r2SCAN+rVV10 predicts that an I atom (bonded to Hf of the surface) of reacted HfI4 (split into HfI3 (on F) and I (on Hf)) on monoclinic HfO₂(1̄11) fluorinated to 18.3 F atoms/nm² (0.76 nm⁻² coverage) (remark: the surface is metastable, as it has a lower form; other products may be lower) has an I–Hf(surf) bond length of 2.76 angstrom and a vertical distance above the highest heavy atom of the adsorbate-free surface of 0.7 angstrom.